DFT results

Li3GeS2 in R-3m by r2SCAN meta-GGA => calculated bandgap energy 0.43 eV